Calculated properties

At the r2SCAN+rVV10 level, non-crystalline 83.7SnO2-16.3Al2O3 (mol%) (remark: a learned potential made the glass) shows a specific heat capacity in the harmonic approximation at 500 K of 0.509 J/g·K and a specific heat capacity in the harmonic approximation at 600 K of 0.529 J/g·K.
According to r2SCAN+rVV10, amorphous Ti88Hf12 oxide (remark: a learned potential made the glass) has a specific heat capacity in the harmonic approximation at 100 K of 0.204 J/g·K, a specific heat capacity in the harmonic approximation at 150 K of 0.333 J/g·K, a specific heat capacity in the harmonic approximation at 200 K of 0.435 J/g·K, a specific heat capacity in the harmonic approximation at 250 K of 0.513 J/g·K, a specific heat capacity in the harmonic approximation at 300 K of 0.570 J/g·K and a specific heat capacity in the harmonic approximation at 400 K of 0.644 J/g·K.
At the r²SCAN level, a-Fe63Co26P11 (remark: a learned potential made the glass) shows a specific heat capacity in the harmonic approximation at 500 K of 0.448 J/g·K and a specific heat capacity in the harmonic approximation at 600 K of 0.453 J/g·K.
At the r2SCAN+rVV10 level, non-crystalline Ga18As6Te76 (remark: a learned potential made the glass) shows a specific heat capacity in the harmonic approximation at 100 K of 0.176 J/g·K, a specific heat capacity in the harmonic approximation at 150 K of 0.197 J/g·K, a specific heat capacity in the harmonic approximation at 200 K of 0.206 J/g·K, a specific heat capacity in the harmonic approximation at 250 K of 0.210 J/g·K, a specific heat capacity in the harmonic approximation at 300 K of 0.213 J/g·K and a specific heat capacity in the harmonic approximation at 400 K of 0.215 J/g·K.
According to r2SCAN+rVV10, non-crystalline 55Ta2O5-45HfO2 (mol%) (remark: a learned potential made the glass) has a specific heat capacity in the harmonic approximation at 100 K of 0.123 J/g·K, a specific heat capacity in the harmonic approximation at 150 K of 0.181 J/g·K, a specific heat capacity in the harmonic approximation at 200 K of 0.225 J/g·K, a specific heat capacity in the harmonic approximation at 250 K of 0.259 J/g·K, a specific heat capacity in the harmonic approximation at 300 K of 0.285 J/g·K and a specific heat capacity in the harmonic approximation at 400 K of 0.318 J/g·K.
According to r2SCAN+rVV10, non-crystalline Si0.52Y0.28B0.2O0.738N0.681 (remark: a learned potential made the glass) has a specific heat capacity in the harmonic approximation at 500 K of 0.759 J/g·K and a specific heat capacity in the harmonic approximation at 600 K of 0.807 J/g·K.
At the r2SCAN+rVV10 level, amorphous Ge39S61 (remark: a learned potential made the glass) shows a specific heat capacity in the harmonic approximation at 500 K of 0.499 J/g·K and a specific heat capacity in the harmonic approximation at 600 K of 0.506 J/g·K.
At the r2SCAN+rVV10 level, non-crystalline 69Ta2O5-26Ga2O3-5Bi2O3 (mol%) (remark: a learned potential made the glass) shows a specific heat capacity in the harmonic approximation at 500 K of 0.371 J/g·K and a specific heat capacity in the harmonic approximation at 600 K of 0.385 J/g·K.
At the r2SCAN+rVV10 level, non-crystalline Sb34As22Se44 (remark: a learned potential made the glass) shows a specific heat capacity in the harmonic approximation at 500 K of 0.266 J/g·K and a specific heat capacity in the harmonic approximation at 600 K of 0.267 J/g·K.
According to r2SCAN+rVV10, non-crystalline Al0.7Hf0.22Si0.08O0.931N0.479 (remark: a learned potential made the glass) has a specific heat capacity in the harmonic approximation at 100 K of 0.152 J/g·K, a specific heat capacity in the harmonic approximation at 150 K of 0.255 J/g·K, a specific heat capacity in the harmonic approximation at 200 K of 0.346 J/g·K, a specific heat capacity in the harmonic approximation at 250 K of 0.422 J/g·K, a specific heat capacity in the harmonic approximation at 300 K of 0.481 J/g·K and a specific heat capacity in the harmonic approximation at 400 K of 0.563 J/g·K.
According to r2SCAN+rVV10, amorphous Si83Zr9Al8 oxide (remark: a learned potential made the glass; the cells have voids) has a specific heat capacity in the harmonic approximation at 100 K of 0.250 J/g·K, a specific heat capacity in the harmonic approximation at 150 K of 0.390 J/g·K, a specific heat capacity in the harmonic approximation at 200 K of 0.508 J/g·K, a specific heat capacity in the harmonic approximation at 250 K of 0.607 J/g·K, a specific heat capacity in the harmonic approximation at 300 K of 0.689 J/g·K and a specific heat capacity in the harmonic approximation at 400 K of 0.814 J/g·K.
At the r2SCAN+rVV10 level, non-crystalline B46N46H8 (mass density 2.595 g cm⁻³) (remark: a learned potential made the glass) shows a specific heat capacity in the harmonic approximation at 500 K of 1.38 J/g·K and a specific heat capacity in the harmonic approximation at 600 K of 1.55 J/g·K.